Crystal	Space group	Theory	Misfit strain for the best symmetry-preserving match to GaN(0001) [%]	Minimum matching area on GaN(0001) within 2% lattice mismatch [Å²]	ε_misfit for the best simple lattice match to GaN(0001) without symmetry breaking [%]	Lattice mismatch strain with the GaN(0001) substrate at the best simple match [%]
cubic Ti₃MoN₄	Pm3̄m	DFT (r2SCAN)	5.8	132	5.8	5.8